compound; symmetry; system; method; calculated electronic band gap [eV]; observed
double perovskite NiMnIn2O6(010); -; d_slab = 10.6 Å; HSEsol; 2.62; -
Li4SeO5; C2/c; (001) surface, 3.9 Å film; DFT-HSE06; 4.79; -
Sr2Sc4S5O3; Amm2; -; optB88-vdW; 1.18; -
Cu2InTl3Cl4Br4; #38; -; DFT-PBEsol; 0.00; -
In8Ag3Au(111); #221; d_slab = 7.6 Å; DFT-HSE06; 0.00; -
AgPt4; #12; -; HISS; 0.00; -
Cd2PbSTe2(11-20); #156; d_slab = 11.7 Å; sX-LDA; 1.83; -
SnZn2Ag2(100); #127; d_slab = 7.8 Å; DFT-HSE06; 0.00; -
Hf4Ni4BiSb3; Fmm2; -; HSE06+D3(BJ); 0.00; -
InGa2P2Sb; Cm; -; GW (G0W0@r2SCAN); 0.81; -
Cu8Sb; -; (110)-oriented film, thickness of about 11 Å, with substitution of the outermost Cu by Ag; HISS; 0.00; -
HgCd4S4Se(010); #8; d_slab = 8.3 Å; DFT-HSE06; 2.28; -
Au2Ta3(001); #139; d_slab = 15.2 Å; HSE03; 0.00; -
Pt5Cr(010); #65; d_slab = 17.5 Å; DFT-r2SCAN; 0.00; -
AgCsTeS3(001); #14; d_slab = 8.2 Å; HISS+SOC; 3.40; bulk AgCsTeS3 (β-KAgTeS3 type): band gap 2.4 eV
ZnAs2; Pna21; -; DFT-HSE06; 1.68; ZnAs2 (P21/c): band gap 0.92 eV